{"compound": "HfZrNO", "space_group": "R3m", "method": "DFT-PBEsol", "density of states within about 0.2 eV of the Fermi level [states/eV per atom]": 0.370, "mean Fermi velocity [10⁵ m/s]": 7.051}
{"compound": "C3GeTa4", "space_group": "P-43m", "method": "vdW-DF-cx", "density of states within about 0.2 eV of the Fermi level [states/eV per atom]": 0.372}